r2SCAN+rVV10 gives non-crystalline B$_{78}$N$_{22}$ (2.094 g/cm3) (remark: a learned potential made the glass; the alloy has partly unmixed) a harmonic phonon specific heat at 100 K of 0.184 J/(g K), a harmonic phonon specific heat at 150 K of 0.391 J/(g K), a harmonic phonon specific heat at 200 K of 0.616 J/(g K), a harmonic phonon specific heat at 250 K of 0.830 J/(g K), a harmonic phonon specific heat at 300 K of 1.02 J/(g K) and a harmonic phonon specific heat at 400 K of 1.32 J/(g K).